Simulation summary

Crystal	Symmetry	Case	Theory	Remark	Result
Ca3YPt4	I4/mmm	neutral Y-on-Ca antisite (8-fold site), 32-atom cell	DFT (r2SCAN)	doubtful	DOS within ~0.4 eV of E_F 0.311 states/eV per atom
Ti-Au compound TiAu4	#12	substitutional Pb impurity at the Au site (Pb_Au), substitution level 1/24	optB88-vdW	-	DOS within ~0.4 eV of E_F 0.786 states/eV per atom
Pd2Ge	P31m	Li substituting for Pd (11-fold site), 1 in 18	DFT (PBEsol)	-	DOS within ~0.4 eV of E_F 0.206 states/eV per atom
Ba-Au-Sn compound BaAu2Sn	#166	substitutional Cd impurity at the Au site (Cd_Au), substitution level 1/16	hybrid DFT (HSE06)	-	DOS within ~0.4 eV of E_F 0.315 states/eV per atom
Au-Cu-Sn compound AuCu4Sn3	#25	-	DFT (PBEsol)	-	DOS within ~0.4 eV of E_F 0.412 states/eV per atom
η-carbide-type Ni2Ti4O	-	substitutional Mn impurity at the Ti site (Mn_Ti) (16-fold site), substitution level 1/16	DFT (r2SCAN)	-	DOS within ~0.4 eV of E_F 0.753 states/eV per atom; spin polarisation in the vicinity of the Fermi level 13.33 %; total spin moment m_s of the cell 12.8 Bohr magnetons; maximum local spin moment 3.819 Bohr magnetons
C14 Mn2Nb	-	-	DFT (LDA)	-	DOS within ~0.4 eV of E_F 1.490 states/eV per atom
hexagonal ZrP	P63/mmc	-	WC	-	DOS within ~0.4 eV of E_F 0.321 states/eV per atom
zirconium titanium nitride ZrTi2N4	#63	-	MS0	-	DOS within ~0.4 eV of E_F 0.068 states/eV per atom
Ga4NAs3	#38	neutral Li at an interstitial site (Li_i), calculated in a cell of 32 atoms	r2SCAN+D3(BJ)-ATM	-	DOS within ~0.4 eV of E_F 0.094 states/eV per atom
magnesium vanadium indium sulfide Mg2VIn3S8	#166	neutral S vacancy (Vac_S) (next to 2 In, 1 Mg and 1 V), calculated in a cell of 28 atoms	hybrid DFT (HSE06)	-	DOS within ~0.4 eV of E_F 0.016 states/eV per atom; total spin moment m_s of the cell 6 Bohr magnetons; maximum local spin moment 2.545 Bohr magnetons
Co-Fe-Al compound Co2FeAl	#225	substitutional Ag impurity at the Co site (Ag_Co), with 6.25% silver	DFT (LDA)	-	DOS within ~0.4 eV of E_F 0.719 states/eV per atom; spin polarisation in the vicinity of the Fermi level -38.10 %; total spin moment m_s of the cell 38.37 Bohr magnetons; maximum local spin moment 2.645 Bohr magnetons
Mo-Ru compound Mo3Ru	#223	-	SCAN	-	DOS within ~0.4 eV of E_F 1.007 states/eV per atom
titanium oxide Ti2O3	#71	substitutional N impurity at the O site (N_O) (site 1 of 2), substitution level 1/27	DFT (PBEsol)	-	DOS within ~0.4 eV of E_F 0.455 states/eV per atom
NiCoTiZrGe2	#6	-	r2SCAN+rVV10	-	DOS within ~0.4 eV of E_F 0.664 states/eV per atom; ΔE_mix vs. Pmc21 Zr2CoNiGe2 and Pmc21 Ti2CoNiGe2 16.73 meV per atom
L12 Pd3V	-	substitutional Zr impurity at the vanadium site (Zr_V), substitution level 1/8	DFT (PBEsol)	not the ground state	DOS within ~0.4 eV of E_F 0.918 states/eV per atom; spin polarisation in the vicinity of the Fermi level 73.43 %; total spin moment m_s of the cell 8.173 Bohr magnetons; maximum local spin moment 1.392 Bohr magnetons